crystal & symmetry & case & method & remark & result \\
\hline
3C-CSi & F-43m, cubic & ruthenium replacing silicon & HSE06 & less sure for a partly filled d or f shell & transition level above valence band (+1/0) 0.81 eV; transition level below conduction band (+1/0) 1.42 eV \\
beta-N4Si3 & P63/m, hexagonal & vacancy–boron defect pair (Vac_N–B_Si), most stable geometry for each charge state & HSE06 & not checked against measurements & transition level above valence band (+2/0) 1.14 eV; pressure coefficient of the transition level's height above the valence band (+2/0) -26 meV/GPa; pressure coefficient of the transition level's depth below the conduction band (+2/0) 40 meV/GPa \\
HfO2 & Pca21, orthorhombic & sulfur replacing oxygen, at the 4a Wyckoff position with 3 Hf + 1 O neighbours, average distance 2.21 Å & DD-RSH-CAM & - & transition level above valence band (+4/+2) 2.00 eV; transition level below conduction band (+4/+2) 5.10 eV; transition level above valence band (+2/0) 2.60 eV; transition level below conduction band (+2/0) 4.50 eV \\
h-BN & P63/mmc, hexagonal & carbon replacing nitrogen & HSE06 & the host's gap may be too narrow; not checked against measurements & transition level above valence band (0/-1) 2.48 eV; transition level below conduction band (0/-1) 3.03 eV \\
Pb2ZrTiO6 & R3m & interstitial Ta & DD-RSH-CAM & a lower state may be missing; the guest may have taken a host atom's site; spin-orbit coupling matters here, and is left out; less sure for a partly filled d or f shell; this method missed its lab check & transition level above valence band (+4/+3) 3.53 eV; transition level below conduction band (+4/+3) 0.85 eV \\
zircon-type HfO4Si & - & hafnium vacancy defect, most stable geometry for each charge state & DD-r²SCAN & not checked against measurements & transition level above valence band (0/-2) 2.42 eV; pressure coefficient of the transition level's height above the valence band (0/-2) 13 meV/GPa; pressure coefficient of the transition level's depth below the conduction band (0/-2) 11 meV/GPa \\
2H-MoS2 & P63/mmc, hexagonal & aluminum interstitial & HSE06 & a charge may not be stable; a lower state may be missing; this method missed its lab check & transition level above valence band (+3/+2) 0.14 eV; transition level below conduction band (+3/+2) 1.31 eV \\
t-O2Zr & - & sodium replacing zirconium & DD-RSH-CAM & - & transition level above valence band (+3/+2) 1.68 eV; transition level below conduction band (+3/+2) 4.99 eV; transition level above valence band (+2/-1) 1.95 eV; transition level below conduction band (+2/-1) 4.71 eV; transition level above valence band (-1/-3) 2.34 eV; transition level below conduction band (-1/-3) 4.33 eV \\